Simulation summary

PBE gives HfTiZr2O8 in Immm (on the lattice of HfTiGe2O8) a lowest optical phonon at the zone centre (negative if imaginary) of -137.9 cm⁻¹.